Calculated properties

Within RPA@r2SCAN, NbW2B6 [R-3m] is found to have an energy of mixing from NbB2 and WB2 in the P6/mmm structure of -14.86 meV/atom.